First-principles data

Mg₂Cd₂HgS₅ (magnesium cadmium mercury sulfide) (#44) was studied in PBEsol, where its mean atomic volume equals 24 Å³/atom.
Within LDA+SOC, Ca₃Mg₂Cu₂As₄ (calcium magnesium copper arsenide) (#164) is found to have a mean atomic volume of 20 Å³/atom.